Simulation summary

Compound; Case; Method; Remark; Mean bond distance of the stretching bonds [angstrom]; Cartesian interatomic force constant along the bond [eV/Å²]
α-cristobalite SiO2(101) with 4.9 single silanols per nm²; band of the antisymmetric N-C stretch of CH3 bonded to N (3 modes per cell) at the reacting site after the step Mg-O-H* + Hf(NMe2)4 → Mg-O-Hf(NMe2)3* + HNMe2 (earlier: MgCp2 binds at O-H and loses Cp as CpH, then H2O replaces the grafted group's Cp with OH, releasing CpH), 1.6 nm² cell; r2SCAN+rVV10; the product may have lower forms; 1.455; 20.1